Calculated properties

PBEsol run on Ru2CoAl2(001) (I4/mmm, tetragonal), 14.0 Å film (remark: doubtful) finished: magnetocrystalline anisotropy per area of the film (positive for an easy axis) = 0.962 mJ/m²